Calculated properties

Ta3WZr2 (R-3m) | PET-OMat-S (machine-learned potential) | C44 40.07 GPa | Voigt-Reuss-Hill Poisson ratio ν_VRH 0.373 | longitudinal acoustic velocity (polycrystalline average) 4.077 km s⁻¹ | transverse wave speed cT in a polycrystalline solid 1.833 km s⁻¹ | θD from elastic constants 226.7 K
Al4PAs3 (Pmm2) | evGW@r2SCAN | calculated minimum vertical band gap 2.295 eV
GaCd2CuS4 (I-4) | MVS | hole effective mass (harmonic mean over directions) 0.612 m0
SnGe2SiO8 (P-4) | hybrid DFT (HSE06) | average electron effective mass 0.58 m0
VZn2 (P6/mmm), on the lattice of VCu2 | hybrid DFT (HSE06) | density of states within about 0.2 eV of the Fermi energy 0.216 states/eV per atom | spin polarization near the Fermi level -2.10 % | maximum atom-resolved spin moment 2.190 μ_B
Al2GaN3 (Imm2), ε_biax = -2% in the (001) plane | DFT (PBEsol) | energy relative to the unstrained structure 7.738 meV/atom | average in-plane stress (tensile positive) -5.828 GPa
AuBiIn (F-43m) | PET-OMat-S (machine-learned potential) | ΔEf -0.09 eV per atom
VFe4Pd (F-43m), on the lattice of NbFe4Pd | rev-vdW-DF2 (remark: doubtful) | density of states within about 0.2 eV of the Fermi energy 1.005 states/eV per atom | spin polarization near the Fermi level -8.18 % | maximum atom-resolved spin moment 1.884 μ_B
InAlMgS4 (P222) | PET-OMat-S (machine-learned potential) | arithmetic mean of the Voigt and Reuss shear moduli 20.82 GPa | Hill-averaged Young's modulus 53.03 GPa | highest phonon frequency at q = 0 for the cell used in the calculation 442.4 1/cm | Voigt-Reuss-Hill Poisson ratio ν_VRH 0.274 | longitudinal acoustic velocity (polycrystalline average) 4.795 km s⁻¹ | transverse wave speed cT in a polycrystalline solid 2.676 km s⁻¹
spinel ZnGa2O4 (Fd-3m), -1.5% uniaxial strain along [110] | hybrid DFT (HSE06) | frequency of the lowest Γ-point optical mode (negative values denote imaginary frequencies) 131.1 1/cm
Au2KCs3P2 (Pm) | MS1 (remark: doubtful) | average electron effective mass 0.48 m0
Cd3MgTe4 (Amm2) | DFT (PBEsol) (remark: doubtful) | static dielectric constant 10.6
NiBa3O4 (R-3c), under uniaxial strain of -1.2% in the [11-20] direction | rigid-ion Morse (force field) | mean atomic volume 18.8 Å^3/atom
In2NP (P3m1), ε_biax = +0.75% in the (0001) plane | LAK | mean atomic volume 21.4 Å^3/atom
CsRbNaAlH6 (F-43m), +1% biaxial strain in the (001) plane, other dimensions held | DFT (r2SCAN) | ⟨dNN⟩ 2.100 Å | shortest Al–neighbor distance in the first coordination shell 1.789 Å | maximum distance from Al to its first-shell neighbors 1.791 Å
Bi3SbGe2O10 (P1) | DFT (r2SCAN) | avg. distance from Sb to its 6 NNs 2.374 Å
Y6AlGaC2 (Fm-3m) | DFT (r2SCAN) | mean atomic volume 23.1 Å^3/atom
Z phase (CrTaN) | HSE12s | calculated electronic band gap 0.00 eV
Mg2NiCu3 (R-3m) | DFT (r2SCAN) | frequency of the lowest Γ-point optical mode (negative values denote imaginary frequencies) 105.9 1/cm
Ge3Si7 (R3m) | DFT (PBEsol) | frequency of the lowest Γ-point optical mode (negative values denote imaginary frequencies) 60.47 1/cm
AlGaSbBi (I212121) | MACE-MPA-0 (machine-learned potential) | arithmetic mean of the Voigt and Reuss shear moduli 21.05 GPa | Hill-averaged Young's modulus 55.16 GPa | highest phonon frequency at q = 0 for the cell used in the calculation 270.9 1/cm | energy of mixing ΔE_mix (reference states: Ga2SbBi and Al2SbBi, both in space group P-4m2) -2.085 meV/atom | Voigt-Reuss-Hill Poisson ratio ν_VRH 0.310 | longitudinal acoustic velocity (polycrystalline average) 3.678 km s⁻¹
InZnZrHf (I4/mmm) | PET-OMAD-S (machine-learned potential) | mean atomic volume 19.3 Å^3/atom
Cu2Ti3 (I4/mmm) | EAM (force field) | arithmetic mean of the Voigt and Reuss shear moduli 34.59 GPa | Hill-averaged Young's modulus 93.67 GPa | C11 116.4 GPa | C12 99.27 GPa | C13 101.1 GPa | C33 129.6 GPa
In5PAs4 (I-4) | DFT (r2SCAN) | mean atomic volume 27.9 Å^3/atom